{"formula": "cubic silver oxide", "sg": "Pn-3m", "case": "(1 1 1) surface, 10.9 Å slab", "expt.": "bulk Ag2O (Pn-3m): band gap = 1.4 eV", "xc": "LDA", "computed smallest direct gap [eV]": 0.347}
{"formula": "orthorhombic perovskite strontium zirconate", "sg": "Pnma", "case": "(1 0 0) surface, 5.8 Å slab", "xc": "PW91", "computed smallest direct gap [eV]": 3.732}
{"formula": "LiAlS2", "sg": "P3m1", "case": "(11-20) surface, 9.4 Å film", "xc": "PBEsol", "computed smallest direct gap [eV]": 2.480}
{"formula": "TiS2 (titanium disulfide)", "sg": "Pca21", "case": "(0 1 0) surface, 11.8 Å slab", "xc": "r2SCAN", "computed smallest direct gap [eV]": 0.497}